{"compound": "4H-SiC", "space_group": "P63mc", "system": "O_i–F_i complex, 4H polytype, charge -1, Cs symmetry, atom: the defect's F, with 3 Si, 1 O and 3 C as neighbours", "method": "r²SCAN", "largest eigenvalue of the on-site force-constant matrix (all other atoms held fixed) [eV/Å²]": 17.6, "on-site force constant along the intermediate principal axis (all other atoms fixed) [eV/Å²]": 14.1, "smallest eigenvalue of the on-site force-constant matrix with all other atoms held fixed [eV/Å²]": 11.5}
{"compound": "gaseous MnCp(NH2)", "system": "name: amido(cyclopentadienyl)manganese", "method": "ωB97X-D3(BJ)", "net Hirshfeld charge on the Mn atom [e]": 0.43, "sum of Hirshfeld atomic charges over the C5H5 ligand [e]": -0.16, "stockholder (Hirshfeld) charge on the amido ligand [e]": -0.27, "Hirshfeld atomic spin population of manganese": 4.60, "Hirshfeld spin population ρ_s(Cp)": 0.25, "net spin population on the amido moiety in the Hirshfeld scheme": 0.16}
{"compound": "gaseous AlMe(OPh)", "system": "name: methyl(phenoxo)aluminium", "method": "ωB97M-V//ωB97X-D3(BJ)", "remark": "not checked against measurements", "adiabatic ionisation energy to the rearranged cation [eV]": 6.20}
{"compound": "8-formula-unit CaTiO3 perovskite supercell with 1 Mg substituted for Ca", "system": "stress-free, space group Pm", "method": "r2SCAN+rVV10", "remark": "not checked against measurements", "largest oxygen shift from the ideal position [Å]": 0.65}
{"compound": "methyl alcohol adsorbed on an uncovered tungsten (110) surface", "system": "adsorbed as the whole molecule, 0.88 per square nanometre", "method": "rev-vdW-DF2", "remark": "the same calculation in r2SCAN+rVV10 missed its lab check", "binding energy to the surface (negative if bound) [eV]": -0.90}
{"compound": "Ru", "space_group": "Fm-3m", "system": "Be_Ru at the ISF on the (111) plane", "method": "RPBE on rescaled r2SCAN geometries (VASP)", "remark": "not checked against measurements", "E_seg at the site nearest the fault plane, negative for binding [eV]": 0.106, "ΔE_seg (most favorable site near the fault, negative = segregation favored) [eV]": -0.061}
{"compound": "t-ZrO2", "system": "point defect Li_i", "method": "HSE", "remark": "a lower state may be missing; the host's gap may be too narrow; this method missed its lab check", "(1+/0) CTL above the VBM [eV]": 5.70, "donor ionization energy (1+/0) [eV]": 0.04}
{"compound": "(101)-oriented α-cristobalite SiO2 with 4.9 single surface silanol groups per square nanometer", "system": "etch step (*O)3Si(CF3) + HF(g) + H2O(g) → (*O)2SiF(CF3) + *OH + H2O(g) (HF breaking the Si-O back bond, with H2O as the proton's relay), simulation box with 1.63 nm² in-plane area", "method": "r2SCAN+rVV10", "remark": "the saddle may be that of another motion", "vibrational zero-point correction to ΔE‡ with respect to the pre-reaction adsorption complex [eV]": 0.02, "zero-point correction to the barrier measured from the separated reactants [eV]": 0.19}